Task: estimate the PBEsol+D3(BJ) result for CaAg2SnGe (space group Cmcm) (remark: doubtful: it includes the strain energy of another functional's geometry).
Answer: energy of mixing from CaAg2Ge2 and CaAg2Sn2 in the I4/mmm structure 10.35 meV/atom